| crystal | system | functional | remark | BE(Rh 3d5/2) relative to the Fermi edge with single-line experimental calibration [eV] | ΔBE(Rh 3d5/2) vs. the substrate peak [eV] |
|---|---|---|---|---|---|
| clean Rh(111) surface | surface Rh atom (bonded to 9 Rh, and to F of the adsorbate; level with the adsorbate-free surface's top heavy atom; one of 6 alike) beside reacted XeF2 (split into Xe (on Rh) and 2 × F (on Rh)), 1.01 nm⁻² coverage | PBEsol ΔSCF on r2SCAN+rVV10 geometries | its lab check passed, but had no case like this; other products may be lower | 306.84 | -0.38 |